Simulation summary

We ran r2SCAN on YbCuSb2 (P4/nmm, tetragonal) and found that its bulk modulus is 60 GPa. When La2RuIn (Cmcm, orthorhombic) is calculated with r2SCAN, the imaginary part of the interband dielectric function at 0.5 eV is 48, the imaginary part of the interband dielectric function at 0.75 eV is 32, the imaginary part of the interband dielectric function at 1 eV is 25, the imaginary part of the interband dielectric function at 1.25 eV is 23, the imaginary part of the interband dielectric function at 1.5 eV is 24 and the imaginary part of the interband dielectric function at 2 eV is 21.